Calculated properties

ZnTm8Pb15Sb8O48 in P1, no. 1 was studied in r2SCANh, where its energy of formation equals -2.09 eV per atom.

LaI2F in P6_3/mmc, no. 194 was studied in r2SCAN+rVV10, where its energy of formation equals -2.73 eV per atom.

Within r2SCAN+rVV10, SrTl4Cl6 in R-3c, no. 167 is found to have an energy of formation of -1.63 eV per atom.

Within HSE06+D3, SnPbS2 in Pmn2_1, no. 31 is found to have an energy of formation of -0.56 eV per atom.